In$_{2}$SnO$_{5}$ (Cmcm, No. 63); r2SCAN (remark: doubtful); directionally averaged hole effective mass (harmonic mean) 1.155 m_e
Lu$_{2}$Sc$_{2}$S$_{4}$Br$_{3}$Cl (Fmm2, No. 42); rVV10; incompressibility 30 GPa
Ni$_{5}$Ag (P4/mmm, No. 123); EAM (force field); lowest Γ-point phonon frequency excluding acoustic modes (imaginary reported as negative) 70.92 cm^-1
TiNb$_{2}$CN$_{2}$ (P3m1, No. 156); r2SCAN+rVV10; spin polarization near the Fermi level 18.96 %; maximum local spin moment 0.374 μ_B